Computed values

With r2SCAN-L, we obtain for spinel MgTi2O4 (+1% uniaxial strain along [001]) a density of states within about 0.4 eV of the Fermi level of 0.625 states/eV per atom, an energy relative to the unstrained cell of 0.418 meV/atom and a uniaxial stress, positive in tension of 1.473 GPa.